First-principles data

Calculations on HfTa2C2 in R-3m with DFT-r2SCAN yield a heat of formation of -0.9 eV/atom.
With r2SCAN+rVV10, we obtain for Ge2SiO6 in P4_2/mnm a heat of formation of -2.2 eV/atom.
With DFT-r2SCAN, we obtain for rhombohedral NaAsF6 in R-3 a heat of formation of -2.6 eV/atom.
With DFT-r2SCAN, we obtain for CoBe4Al in F-43m a heat of formation of -0.3 eV/atom.
With DFT-r2SCAN, we obtain for Ti5MoSb3 in P6_3/mcm a heat of formation of -0.4 eV/atom.
With DFT-r2SCAN, we obtain for Li5Hf3N6 in P31m a heat of formation of -1.3 eV/atom.
With vdW-DF-cx, we obtain for BaSrPt in R-3m a heat of formation of -0.6 eV/atom.
Calculations on Na2AgAs in Cmcm with r2SCAN+rVV10 yield a heat of formation of -0.4 eV/atom.
Calculations on Ir in C2/m (spin polarization neglected) with DFT-r2SCAN yield a heat of formation of 0.2 eV/atom.
With DFT-r2SCAN, we obtain for CuMg8Zn6AlTe16 in I-42m a heat of formation of -0.8 eV/atom.
With DFT-r2SCAN, we obtain for KCo26Ni in P-3 a heat of formation of 0.1 eV/atom.
With DFT-r2SCAN, we obtain for NaZr2N3 in I4/mmm a heat of formation of -1.5 eV/atom.
Calculations on KLi5Nb6O12 in P31m with DFT-r2SCAN yield a heat of formation of -2.5 eV/atom.
With r2SCAN+rVV10, we obtain for NaGe3P3 in P4/m a heat of formation of -0.1 eV/atom.
With DFT (LDA), we obtain for LaNiSi2 in Cmcm a heat of formation of -0.9 eV/atom.
With HSEsol, we obtain for AuIn18Sb5S36 in Pm a heat of formation of -0.5 eV/atom.